Calculated properties

When an interstitial sodium atom (Na(i)) in zirconium monocarbide (ZrC) (Fm-3m, cubic) is calculated with PBEsol on r²SCAN geometries (remark: not checked against measurements), the Na defect formation energy (reference: elemental bulk Na) is 7.44 eV. When an interstitial iridium atom (Ir(i)) in trinickel silicide (Ni3Si) (Pm-3m, cubic) is calculated with DFT (r2SCAN) (remark: not checked against measurements; it pushes an atom of Ni off its site), the Ir defect formation energy (reference: elemental bulk Ir) is 3.96 eV. We ran RPBE on r²SCAN geometries on a manganese-on-silicon substitution (Mn(Si)) in dinickel silicide (Ni2Si) (Pnma, orthorhombic) (remark: not checked against measurements) and found that its defect formation energy of dissolved Mn, chemical potentials fixed by bulk Mn and bulk Si is 1.24 eV. When an extra Au atom in amorphous Al2O3 (charge +1, Fermi level at mid-gap, mean over cells' lowest sites) is calculated with PBEsol on r²SCAN geometries (remark: not checked against measurements; a learned potential made the glass), the solution energy with respect to elemental bulk Au is 2.41 eV and the incorporation energy relative to an isolated Au atom is -1.32 eV. When Rh_i in amorphous GeSe2 (charge +1, Fermi level at mid-gap, mean over cells' lowest sites) is calculated with PBEsol on r²SCAN geometries (remark: not checked against measurements; a learned potential made the glass; the guest binds to a flaw of the glass in some cells), the solution energy with respect to elemental bulk Rh is -0.85 eV and the incorporation energy relative to an isolated Rh atom is -7.52 eV. We ran RPBE on rescaled r²SCAN geometries on P trapped at a vacancy of Ti in titanium disilicide (TiSi2) (Cmcm, orthorhombic) (P next to 8 Si, including the vacancy's formation, P taken from PH3 with release of H2, removed Ti referred to the pure element) (remark: not checked against measurements) and found that its heat of solution without zero-point correction is 4.18 eV and its ΔE_sol (with r2SCAN ZPE correction) is 4.00 eV. We ran HSE06 on r²SCAN geometries on Sb_i in a-SiBCN:H (8% H) (charge +2, Fermi level at mid-gap, mean over cells' lowest sites) (remark: not checked against measurements; the glass is a bond-switching model; the guest binds to a flaw of the glass in some cells; charge or spin leaves the guest in some cells; the glass settled further in some cells) and found that its incorporation energy relative to an isolated Sb atom is -0.06 eV. We ran RPBE on r²SCAN geometries on a sodium-on-tungsten substitution (Na(W)) in tungsten mononitride (WN) (Pm-3m, cubic) (rich limits set by the pure elements or spontaneous vacancies, ignoring other compounds) (remark: not checked against measurements) and found that its heat of solution of bulk sodium at the W-rich limit is 3.52 eV and its heat of solution of bulk sodium at the N-rich limit is 3.04 eV. When a magnesium-on-hafnium substitution (Mg(Hf)) in hafnium monocarbide (HfC) (Fm-3m, cubic) is calculated with RPBE on r²SCAN geometries (remark: not checked against measurements), the defect formation energy of dissolved Mg, chemical potentials fixed by bulk Mg and bulk Hf is 4.42 eV. When a zinc-on-aluminum substitution (Zn(Al)) in Al3Ni2 (P-3m1, trigonal) (the lowest of the inequivalent sites, rich limits set by the pure elements or spontaneous vacancies, ignoring other compounds) is calculated with RPBE on r²SCAN geometries (remark: not checked against measurements), the heat of solution of bulk zinc at the Ni-rich limit is -0.22 eV and the heat of solution of bulk zinc at the Al-rich limit is 0.77 eV. When Re on Al's site in RuAl (Pm-3m) (rich limits set by the pure elements or spontaneous vacancies, ignoring other compounds) is calculated with PBEsol on r²SCAN geometries (remark: not checked against measurements), the heat of solution of bulk rhenium at the Ru-rich limit is -0.25 eV and the heat of solution of bulk rhenium at the Al-rich limit is 1.00 eV. When Ni_i in amorphous Al3O3N (charge 0, mean over cells' lowest sites) is calculated with PBEsol on r²SCAN geometries (remark: not checked against measurements; a learned potential made the glass), the solution energy with respect to elemental bulk Ni is 1.97 eV and the incorporation energy relative to an isolated Ni atom is -3.49 eV.